Task: estimate the transition-state theory on HSE06-D3(BJ)//r²SCAN+rVV10 (no better than guessing on published processes) result for the initial uptake of MoCl5 after the inhibitor acetylacetone (enol) (100 Pa; a layer with a one-molecule gap in each cell wherever it stays) on wurtzite CoO(0001) with 5.7 bridging OH per nm² (a model of cobalt's native oxide) versus amorphous SiO2 with 4.1 OH per nm² (precursor partial pressure 10 Pa) (remark: r2SCAN+rVV10 missed its lab check on sticking probabilities; first steps on ideal surfaces, not a film's selectivity; one patch of a glass that a learned potential made; the slab has a lower form; this approach missed its lab check on selectivity; uptake on SiO2 may be too low; uptake on oxidised Co may be too high).
Answer: log₁₀ of the uptake-rate ratio of oxidized Co to SiO2 at 250 °C 0.3, log₁₀ of the uptake-rate ratio of oxidized Co to SiO2 at 400 °C 1.1 and log₁₀ of the uptake-rate ratio of oxidized Co to SiO2 at 550 °C 1.6